Simulation summary

* Cu₂S₃SeSnZn (space group Cc): MACE-MPA-0 (machine-learned potential) formation energy -0.39 eV per atom
* Al₄CuNb₅ (space group P4/mmm), +1.6% biaxial strain in the (110) plane, other dimensions held: DFT (LDA) density of states within about 0.2 eV of the Fermi level 0.620 states/eV per atom
* La₄Te₃ (space group R3̄m): TASK calculated band gap 0.00 eV
* CaMnCl6 (space group R-3): DFT-HSE06 magnetic moment 0.38 μB per atom